Calculated properties

Formula  Symmetry  Functional  Result
cubic KCdF3  Pm-3m  GW (G₀W₀@PBE)  calculated VBM–CBM gap 6.1 eV
HAsTe3  R-3  DFT (PBEsol)  DOS near EF (about ±0.2 eV) 0.467 states/eV per atom